Computed values

1. gaseous SiH2(NCMe)⁻, doublet, in loosely held pieces, anion of: (acetonitrile)dihydridosilicon: ωB97X-D3(BJ) shortest Si-H distance 1.549 Å, Si-N distance 6.147 Å
2. gaseous SiH2(CO)⁻, doublet, anion of: carbonyldihydridosilicon: ωB97X-D3(BJ) shortest Si-H distance (center to ligand) 1.522 Å, longest Si-H distance (center to ligand) 1.534 Å, Si-C distance 1.944 Å, smallest C-Si-H angle 96 degrees, largest C-Si-H angle 98 degrees, H-Si-H angle 97 degrees
3. gaseous SiH3(NC4H8), NC4H8: pyrrolidino: PBE0-D3(BJ) shortest Si-H distance (centre to ligand) 1.486 Å, longest Si-H distance (centre to ligand) 1.496 Å, Si-N distance (centre to ligand) 1.714 Å, intrinsic atomic orbital charge on the central Si 0.78 e, Bader charge on the central Si 2.82 e
4. gaseous SiH3(dmae)⁺, doublet, rearranged, cation of: (2-dimethylaminoethoxy)silane: ωB97X-D3(BJ) shortest Si-H distance 1.484 Å, Si-O distance 1.686 Å, Si-N distance 4.305 Å
5. gaseous SiH3(NiPr2), name: (diisopropylamino)silane (DIPAS): ωB97X-D3(BJ) shortest Si-H distance (center to ligand) 1.486 Å, longest Si-H distance (center to ligand) 1.496 Å, Si-N distance 1.716 Å, smallest H-Si-H angle 107 degrees, largest H-Si-H angle 110 degrees, smallest H-Si-N angle 108 degrees
6. gaseous SiH3(NSi2H6)⁻, doublet, anion of: trisilylamine (TSA): ωB97X-D3(BJ) (remark: the ion is at best metastable) shortest Si-H distance (center to ligand) 1.517 Å, longest Si-H distance (center to ligand) 1.588 Å, Si-N distance (center to ligand) 1.813 Å, smallest H-Si-H angle (at the central atom) 97 degrees, largest H-Si-H angle (at the central atom) 165 degrees, smallest H-Si-N angle (at the central atom) 90 degrees